[LDA] Pd8In in I4/mmm (remark: doubtful: it includes the strain energy of another functional's geometry): formation energy from the elements = -0.19 eV atom⁻¹
[LDA] Ag2B2SSe3 in No. 1 (remark: doubtful: it includes the strain energy of another functional's geometry): formation energy from the elements = -0.10 eV atom⁻¹
[GGA-PBEsol] Ru2TaZrBa4O12 in No. 166: formation energy from the elements = -2.55 eV atom⁻¹
[LDA] Ca6NiAs2 in P-62m (remark: doubtful: it includes the strain energy of another functional's geometry): formation energy from the elements = -0.65 eV atom⁻¹
[HSE06] In2AgSc3 in No. 164 (remark: doubtful: it includes the strain energy of another functional's geometry): formation energy from the elements = -0.45 eV atom⁻¹
[LAK] MoWO6 in No. 6 (remark: doubtful: it includes the strain energy of another functional's geometry): formation energy from the elements = -2.25 eV atom⁻¹
[r2SCAN+SOC] AgPt2Te3 in No. 164 (remark: doubtful: it includes the strain energy of another functional's geometry): formation energy from the elements = -0.30 eV atom⁻¹
[GGA-PBEsol] Ti5MoC6 in C2/m: formation energy from the elements = -0.81 eV atom⁻¹